r2SCAN+U predicts that orthorhombic MnNi3O4 (201) in Cmmm, orthorhombic has an ionisation energy of 4.29 eV.

r2SCAN gives orthorhombic Ga4Zn3N6 (010) in Pnnm, orthorhombic an ionisation energy of 5.37 eV.

r2SCAN predicts that orthorhombic Ga2MgGeN4 (110) in Pmn21, orthorhombic has an ionisation energy of 5.33 eV.

r2SCAN+U gives orthorhombic TiMnO4 (010) in Cmmm, orthorhombic an ionisation energy of 7.43 eV.